Calculated properties

compound & space group & case & measured & theory & formation energy [eV per atom] \\
\hline
Ag2ZrSiO5 & Pnma & no spin & - & DFT-r2SCAN & -2.28 \\
monoclinic RuCd2Cl6 & C2/m & - & - & r2SCAN+rVV10 & -1.15 \\
orthorhombic Th$_2$Tc$_3$CoSi$_4$ & Ccce & - & - & DFT-r2SCAN & -0.71 \\
tetragonal NbBi & I-4 & - & - & DFT-r2SCAN & 0.04 \\
tetragonal ZnAl$_2$GeAs$_4$ & I-42m & - & - & DFT-r2SCAN & -0.42 \\
tetragonal NbOs & P4/mmm & - & - & DFT-r2SCAN & -0.18 \\
perovskite YGaO3 & Pnma & - & - & DFT-HSE06 & -2.84 \\
PbCdZn4BeIn8Se20 & P1 & - & - & r2SCAN+rVV10 & -0.68 \\
SnTe & I4/m & - & SnTe (Fm-3m): formation enthalpy = -59.4 kJ/mol & r2SCAN+rVV10 & -0.23 \\
InAl3N4 & Pmn21 & - & - & DFT-r2SCAN & -1.23 \\
YbCN2 & R-3m & - & - & DFT-r2SCAN & -0.97 \\
Sr19Ga2Sn19O40 & C2 & - & - & HSE06+D3 & -2.02 \\
tetragonal BeCdGe$_2$As$_4$ & I-4 & - & - & DFT-HSE06 & -0.15 \\
Mg2HfTiO6 & R3 & - & - & r2SCAN+U & -3.35 \\
rhombohedral Y$_2$Mg$_2$Si$_2$Te & R-3m & - & - & r2SCAN+rVV10 & -0.84 \\
monoclinic MoTeO$_6$ & P2$_1$/c & - & - & r2SCAN+U & -1.46 \\